Simulation summary

With OFR2, we obtain for AlZn₂PdLa (space group #44) a density of states N(E) averaged over approximately EF ± 0.2 eV of 0.702 states/eV per atom.
Calculations on MgAgYLa (space group #99) with TPSS yield a density of states N(E) averaged over approximately EF ± 0.2 eV of 1.055 states/eV per atom and a mean Fermi speed of 2.452 10⁵ m/s.
With WC, we obtain for GaAlSc (space group #63) a density of states N(E) averaged over approximately EF ± 0.2 eV of 0.519 states/eV per atom.
With hybrid DFT (HSE06), we obtain for Hf2SnSb3 (space group P-4m2) (+1.5% biaxial strain in the (100) plane) a density of states N(E) averaged over approximately EF ± 0.2 eV of 0.326 states/eV per atom, an elastic strain energy of 5.360 meV atom⁻¹ and a direction-averaged in-plane stress σip (positive for tension) of 2.281 GPa.
With DFT (LDA), we obtain for VWSiGe₃ (space group #38) a density of states N(E) averaged over approximately EF ± 0.2 eV of 0.367 states/eV per atom.
Calculations on MoZr₂TiN₄ (space group #156) (using the TiNb₂MoN₄ cell parameters) with HSEsol yield a density of states N(E) averaged over approximately EF ± 0.2 eV of 0.191 states/eV per atom, a spin polarization near EF of -12.06 % and a largest single-site spin moment (m_max) of 0.452 μ_B.
With DFT (LDA), we obtain for Hf₃ScO₂S₂ (space group #156) (using the ScHf₃C₂S₂ cell parameters) a density of states N(E) averaged over approximately EF ± 0.2 eV of 0.756 states/eV per atom.
Calculations on PdPt₆Ti (space group #123) (at 5 GPa) with DFT (LDA) yield a density of states N(E) averaged over approximately EF ± 0.2 eV of 0.880 states/eV per atom.
With WC, we obtain for Al₄AuCu₃ (space group #123) (using the Rh₃AuAl₄ cell parameters) a density of states N(E) averaged over approximately EF ± 0.2 eV of 0.293 states/eV per atom.
Calculations on CuNb₂CS₂ (space group #156) (biaxially strained by -1% in the (112̄0) plane) with DFT (LDA) yield a density of states N(E) averaged over approximately EF ± 0.2 eV of 0.273 states/eV per atom.
Calculations on AlPt5P (space group P4/mmm) with DFT-PBEsol yield a density of states N(E) averaged over approximately EF ± 0.2 eV of 0.146 states/eV per atom.
Calculations on D022 TaNi3 (space group I4/mmm) with BEEF-vdW yield a density of states N(E) averaged over approximately EF ± 0.2 eV of 0.388 states/eV per atom and a mean Fermi speed of 4.300 10⁵ m/s.
Calculations on NiRh₂InC (space group #123) with LDA (VWN) yield a density of states N(E) averaged over approximately EF ± 0.2 eV of 0.686 states/eV per atom.
With DFT-PBEsol, we obtain for AuTa (space group #67) a density of states N(E) averaged over approximately EF ± 0.2 eV of 0.731 states/eV per atom, a mean Fermi speed of 4.822 10⁵ m/s, an arithmetic mean of the Voigt and Reuss shear moduli of 31.27 GPa, a VRH-averaged elastic modulus E of 89.15 GPa, an isotropically averaged Drude plasma energy of 6.587 eV and a directionally averaged resistivity–mean free path product of 7.842 10⁻¹⁶ Ω m².
Calculations on Al₅Zn₃ (space group #65) with HISS+SOC yield a density of states N(E) averaged over approximately EF ± 0.2 eV of 0.269 states/eV per atom.
With DFT (LDA), we obtain for VMn3Sn2C2 (space group P3m1) a density of states N(E) averaged over approximately EF ± 0.2 eV of 0.702 states/eV per atom, a spin polarization near EF of -29.28 % and a largest single-site spin moment (m_max) of 2.077 μ_B.
With WC, we obtain for AlPd₂La (space group #59) (using the SrPd₂Al cell parameters) (remark: doubtful) a density of states N(E) averaged over approximately EF ± 0.2 eV of 0.619 states/eV per atom.
Calculations on TaLaC₂ (space group #166) with DFT (LDA) yield a density of states N(E) averaged over approximately EF ± 0.2 eV of 0.272 states/eV per atom and a mean Fermi speed of 4.214 10⁵ m/s.
Calculations on PtTiS₂Se₂ (space group #156) (under uniaxial strain of -2% in the [11̄00] direction) with rVV10 yield a density of states N(E) averaged over approximately EF ± 0.2 eV of 0.206 states/eV per atom, an elastic strain energy of 2.857 meV atom⁻¹ and a σ_uniaxial (tensile > 0) of -2.124 GPa.
Calculations on CuAuSrGe₂ (space group #119) with DFT (r2SCAN) yield a density of states N(E) averaged over approximately EF ± 0.2 eV of 0.303 states/eV per atom.
With DFT (r2SCAN), we obtain for Zn₂AgRu (space group #225) a density of states N(E) averaged over approximately EF ± 0.2 eV of 0.336 states/eV per atom, a mean Fermi speed of 5.742 10⁵ m/s, an isotropically averaged Drude plasma energy of 4.908 eV and a directionally averaged resistivity–mean free path product of 15.11 10⁻¹⁶ Ω m².
Calculations on B2 ruthenium aluminide (space group #221) with TM yield a density of states N(E) averaged over approximately EF ± 0.2 eV of 0.779 states/eV per atom and a mean Fermi speed of 5.636 10⁵ m/s.
With hybrid DFT (HSE06), we obtain for Y₄PNS₂ (space group #10) a density of states N(E) averaged over approximately EF ± 0.2 eV of 0.255 states/eV per atom.
With hybrid DFT (HSE06), we obtain for GaZr₂N (space group #160) a density of states N(E) averaged over approximately EF ± 0.2 eV of 0.322 states/eV per atom and a mean Fermi speed of 5.339 10⁵ m/s.